Calculated properties

* D019 WIr3 (P63/mmc), +4.5% shear strain between [11-20] and [1-100]: LDA mean density of states in a window of roughly ±0.2 eV centred on E_F 0.556 states/eV per atom
* trigonal HfTa2S2Se4 (P3m1, trigonal): LDA mean density of states in a window of roughly ±0.2 eV centred on E_F 0.599 states/eV per atom
* tetragonal Ga2Ni2Sr (I4/mmm, tetragonal): r2SCAN+rVV10 mean density of states in a window of roughly ±0.2 eV centred on E_F 0.707 states/eV per atom
* orthorhombic Rh2Cu2WNb (Imm2, orthorhombic): HSEsol mean density of states in a window of roughly ±0.2 eV centred on E_F 0.724 states/eV per atom
* monoclinic TiLu2CaP4 (P2/m, monoclinic): PBEsol mean density of states in a window of roughly ±0.2 eV centred on E_F 0.191 states/eV per atom
* orthorhombic Sn3Mg4 (Immm, orthorhombic), shear strain of +1.8% between the [100] and [010] directions: r²SCAN mean density of states in a window of roughly ±0.2 eV centred on E_F 0.371 states/eV per atom, strain energy per atom 0.326 meV per atom, shear stress 0.228 GPa
* orthorhombic Pd2LaCaSi4 (Amm2, orthorhombic): PBEsol mean density of states in a window of roughly ±0.2 eV centred on E_F 0.420 states/eV per atom, Voigt–Reuss–Hill shear modulus 46.44 GPa, Hill-averaged Young's modulus 121.5 GPa, Poisson's ratio (Voigt–Reuss–Hill average) 0.308, aggregate compressional wave velocity V_P 5.478 km/s, aggregate shear-wave velocity V_S 2.883 km/s
* tetragonal Co2Y2LaB2O3 (I4/mmm, tetragonal): r²SCAN mean density of states in a window of roughly ±0.2 eV centred on E_F 0.286 states/eV per atom